Calculated properties

1. aluminum nitride (10$\bar{1}$0) contacted by MgPd: r²SCAN with HSE06 band edges (remark: this method failed its lab check) Schottky barrier height for electrons 2.33 eV, Schottky barrier height for holes 3.28 eV
2. 4H-SiC(0001) contacted by YCo$_{5}$: r²SCAN with HSE06 band edges (remark: this method failed its lab check) Schottky barrier height for electrons 1.40 eV, Schottky barrier height for holes 1.74 eV
3. CdZnTe$_{2}$(001) contacted by Hf$_{5}$Sn$_{3}$: r²SCAN with HSE06 band edges (remark: this method failed its lab check) Schottky barrier height for electrons 0.62 eV, Schottky barrier height for holes 0.86 eV
4. H-terminated diamond(001) contacted by Ni$_{2}$Ga$_{3}$: r²SCAN with HSE06 band edges (remark: this method failed its lab check) Schottky barrier height for electrons 4.89 eV, Schottky barrier height for holes 0.41 eV
5. ZrB12 on GaN(10-10): r²SCAN with HSE06 band edges (remark: this method failed its lab check) Schottky barrier height for electrons 0.55 eV, Schottky barrier height for holes 2.61 eV
6. monolayer MoTe2 on ZrSiSe: r²SCAN+rVV10 with HSE06 band edges (remark: this method failed a lab check: a barrier's change between two contacts, against spectra) Schottky barrier height for electrons 1.145 eV, Schottky barrier height for holes 0.231 eV
7. P4/nmm ZrSiSe(001) on I-42d CdSnAs2(110): r²SCAN+rVV10 with HSE06 band edges (remark: this method failed a lab check: a barrier's change between two metals on one substrate) Schottky barrier height for electrons -0.09 eV, Schottky barrier height for holes 0.28 eV
8. silicon(111) contacted by nickel monosilicide, with Se segregation: r²SCAN with HSE06 band edges (remark: this method failed its lab check) Schottky barrier height for electrons 0.51 eV, Schottky barrier height for holes 0.61 eV
9. orthorhombic vanadium monoboride (010) deposited on cubic dysprosium oxide (110): r²SCAN+rVV10 with HSE06 band edges (remark: this method failed a lab check: a barrier's change between two metals on one substrate; 4f levels left out) Schottky barrier height for electrons 1.18 eV, Schottky barrier height for holes 4.31 eV
10. a-AlO$_{0.33}$N$_{0.78}$–1L molybdenum diselenide interface: r²SCAN with hybrid band edges (remark: a learned potential made the glass; this method failed its lab check) CBO (barrier for electrons) 1.327 eV, VBO (barrier for holes) 1.237 eV
11. a-Ga$_{0.9}$Be$_{0.1}$O$_{1.45}$–gallium nitride interface: r²SCAN with hybrid band edges (remark: a learned potential made the glass; this method failed a lab check: barrier for electrons) CBO (barrier for electrons) 0.60 eV
12. copper(111) on Hf-terminated strontium hafnate (010): r²SCAN+rVV10 with HSE06 band edges Schottky barrier height for electrons 2.67 eV
13. In(101) on GaN(11−20) (wurtzite structure): r²SCAN+rVV10 with HSE06 band edges Schottky barrier height for electrons 1.15 eV
14. gallium antimonide (110) contacted by Ta$_{5}$B$_{6}$: r²SCAN with HSE06 band edges (remark: this method failed its lab check) Schottky barrier height for electrons 0.14 eV, Schottky barrier height for holes 0.40 eV
15. Fm-3m Ag(100) on Pnma CaSc2O4(001): r²SCAN+rVV10 with HSE06 band edges (remark: this method failed a lab check: a barrier's change between two metals on one substrate) Schottky barrier height for electrons 1.86 eV, Schottky barrier height for holes 3.34 eV
16. gallium nitride (10$\bar{1}$0) contacted by osmium: r²SCAN with HSE06 band edges (remark: this method failed its lab check) Schottky barrier height for electrons 1.42 eV, Schottky barrier height for holes 1.74 eV